Calculated properties

## low-cristobalite SiO₂(101) with 4.9 single silanol groups per square nanometre, reaction O-H* + Ir(MeCp)(chd) → O-Ir(chd)* + MeCpH (first ligand exchange; chd = 1,3-cyclohexadiene), periodic surface cell, 1.63 nm²
rev-vdW-DF2//r²SCAN+rVV10 results
remark: not checked against measurements
adsorption energy before reaction (negative if bound): -0.79 eV
reaction energy (from the separated reactants to the separated products): 1.42 eV
reaction energy (from the separated reactants to the separated products, at the best site found): 1.08 eV
reaction energy (from the separated reactants to the adsorbed products, before desorption): 0.05 eV
desorption energy of the gaseous product: 1.37 eV

## H-Ge(111) surface with each top Ge atom singly terminated, etch step (*Ge)SiH2F + H2O(g) → *GeH + SiH2F(OH)(g) (H2O breaking the last Si-Ge back bond), supercell cross-section 1.25 nm²
HSE06-D3(BJ)//r²SCAN+rVV10 with a ωB97M-V cluster correction results
remark: not checked against measurements
adsorption energy before reaction (negative if bound): -0.30 eV
reaction energy (from the separated reactants to the separated products): -0.72 eV
reaction energy (from the separated reactants to the adsorbed products, before desorption): -0.97 eV
desorption energy of the gaseous product: 0.25 eV

## beta-Si₃N₄ (0001) surface, 6.0 NH₂/nm² + 6.0 NH/nm², reaction N-SiH2(NEt2)* + H → N-SiH2(NEtCHMe)* + H2 (hydrogen abstraction by a radical; following N-H* + SiH2(NEt2)2 → N-SiH2(NEt2)* + HNEt2; the grafted Si is bonded to one NH of the surface), periodic surface cell, 1.50 nm²
ωB97M-V//r²SCAN+rVV10 results
remark: not checked against measurements
adsorption energy before reaction (negative if bound): 0.20 eV
reaction energy (from the separated reactants to the separated products): -0.49 eV
reaction energy (from the separated reactants to the adsorbed products, before desorption): -0.53 eV
desorption energy of the gaseous product: 0.04 eV

## Si(111) capped by a monolayer of F, one on each topmost Si, etch step (*Si)3Si• + BCl3(g) → (*Si)3SiCl + BCl2(g) (the dangling bond taking Cl from BCl3), 1.15 nm^2 surface supercell
HSE06-D3(BJ)//r²SCAN+rVV10 with a ωB97M-V cluster correction results
remark: not checked against measurements
adsorption energy before reaction (negative if bound): -0.31 eV
reaction energy (from the separated reactants to the separated products): 0.96 eV
reaction energy (from the separated reactants to the adsorbed products, before desorption): 0.75 eV
desorption energy of the gaseous product: 0.20 eV